Calculated properties

## dehydrated a-SiO2 surface carrying free OH groups (1.4 per nm²) alongside strained, exposed Si atoms, surface O atom (bonded to 2 Si, and to Al of the adsorbate; 0.4 Å below the adsorbate-free surface's top heavy atom) beside intact adsorbed AlMe3, adsorbed at a surface density of 0.69 × 10¹⁴ per cm²
HSE06 ΔSCF on r2SCAN+rVV10 geometries results
remark: its lab check passed, but had no case like this; one small patch, and a learned potential made the glass; the surface is metastable, as it has a lower form; partly dissociated, with a bond stretched by over 18%; at best metastable, as a reacted form is lower
O 1s core ionization energy (relative to the vacuum level of the surface with no adsorbate, calibrated using one experimental peak): 538.47 eV
ΔBE(O 1s) vs. the substrate peak: 0.31 eV

## HfO2(001) (monoclinic, clean surface), O atom (bonded to H and C, and to 2 Hf of the surface; donating an H bond to O) of intact adsorbed EtOH, adsorbed at a surface density of 0.95 × 10¹⁴ per cm²
PBEsol ΔSCF on r2SCAN+rVV10 geometries results
remark: its lab check passed, but had no case like this; the surface is metastable, as it has a lower form; at best metastable, as a reacted form is lower
O 1s core ionization energy (relative to the vacuum level of the surface with no adsorbate, calibrated using one experimental peak): 539.36 eV
ΔBE(O 1s) vs. the substrate peak: 3.18 eV

## pristine (0001) facet of α-phase Al2O3, O atom (bonded to H and C, and to Al of the surface) of intact adsorbed MeOH, adsorbed at a surface density of 0.73 × 10¹⁴ per cm²
PBEsol ΔSCF on r2SCAN+rVV10 geometries results
O 1s core ionization energy (relative to the vacuum level of the surface with no adsorbate, calibrated using one experimental peak): 540.31 eV
ΔBE(O 1s) vs. the substrate peak: 4.85 eV